Simulation summary

ordered Sr1.5Ca0.5GeS4 [C2, No. 5] | r2SCAN0 (remark: doubtful: it includes the strain energy of another functional's geometry) | mixing energy relative to Ca2GeS4 and Sr2GeS4 in the Fddd structure: 2.727 meV per atom